Computed values

Within r2SCAN, an O atom (bonded to 3 Ga; 3.56 Å from the defect) at an O vacancy with one H 3.7 Å away (charge -1; as H on metal; the missing O was bonded to 1 In, 1 Ga and 2 Zn; the metals nearest to the vacant site are Ga at 1.2 Å, Ga at 1.7 Å, Ga at 2.8 Å, Zn at 3.0 Å and In at 3.3 Å) in amorphous InGaZnO4 generated with a cooling rate of 3 K/ps (remark: not checked against measurements; a learned potential made the glass; it may ionize in a larger cell; metals trap two of the electrons, and in HSE06 such forms are almost never as stable as charge +1; without the cell's charged background, about 0.2 eV higher per unit of positive charge; with the core hole its sign may differ) is found to have an initial-state O 1s binding-energy shift (relative to its element's mean in the defect-free film) of 0.00 eV and an initial-state O 1s binding-energy shift (relative to the same atom without the defect) of -0.21 eV.